DFT results

compound  space group  system  theory  heat of formation [eV/atom]  expt.
Cu18Sc17AlO36  P-3m1, no. 164  -  r2SCANh  -2.61  -
NpSi2 (neptunium disilicide)  I41/amd, no. 141  -  r2SCAN  -0.55  -
BaZnS2  Pnma, no. 62  -  r2SCAN  -1.69  -
Ge3Te2Se  P3m1, no. 156  -  r2SCAN+rVV10  -0.08  -
Pt7Sn8OsS8  P1, no. 1  -  r2SCAN  -0.56  -
CuMg15Si8O32  C2/m, no. 12  -  r2SCAN0  -3.00  -
orthorhombic calcium hafnate  -  -  r2SCAN  -3.68  formation enthalpy -433 kcal/mol (298 K)
Sc2O2S (scandium oxysulfide)  P63/mmc, no. 194  -  r2SCAN+D4  -3.40  formation enthalpy -1828 kJ/mol (hexagonal, 298 K)
LiZnCl3  Cmc21  -  r2SCAN  -1.66  -
NaLaTe2  P21/m, no. 11  -  r2SCAN  -1.57  -
Er2SiI2  R-3m, no. 166  -  HSE06+D3  -1.31  -
SrRh2Si2  I4/mmm, no. 139  -  r2SCAN  -0.98  -
Ag8Cd4TiSi3Te8Se8  C2, no. 5  -  r2SCAN+rVV10  -0.34  -
perovskite PbRuO3  Pnma, no. 62  -  r2SCAN  -1.13  -
Pr5Ge2Te2  Cmce, no. 64  -  r2SCAN+rVV10  -1.26  -
TbBiV2O8  I-4m2  -  r2SCANh  -2.71  -
MnRuAs  P-62m, no. 189  -  r2SCAN  -0.39  -
Lu7Pd2Te2  Imm2  -  r2SCAN  -0.88  -
Nb2Fe3Ir  P63/mmc, no. 194  -  r2SCAN  -0.21  -
double perovskite La2MgGeO6  -  -  HSE06  -2.95  -
Mn5Co2  R-3m, no. 166  -  r2SCAN  -0.13  -
NaBa4B3N6  Im-3m, no. 229  -  r2SCAN  -1.18  -
NaYSn2O6  P21/c, no. 14  non-spin-polarized  r2SCAN+U  -2.30  -
MnFe4Ga  P3m1, no. 156  -  r2SCAN  -0.05  -
TiSn23Ge8Te32  Cm  -  r2SCAN+rVV10  -0.22  -
Li24PbMn3Cl32  I4/mmm, no. 139  -  r2SCAN+U  -1.94  -
NdFe4P12  Im-3, no. 204  -  r2SCAN+rVV10  -0.58  -
tetracalcium phosphate (Ca4O(PO4)2)  -  -  r2SCAN  -3.15  formation enthalpy -4760 kJ/mol
Mn14FeGa  Cmmm, no. 65  -  r2SCAN  -0.01  -
AgBiPtS2  Cmc21, no. 36  -  r2SCAN  -0.26  -
HfZrC2  P4/mmm, no. 123  -  r2SCAN+rVV10  -1.07  -
Mn3Fe3Ga2  P-4m2, no. 115  -  r2SCAN  -0.10  -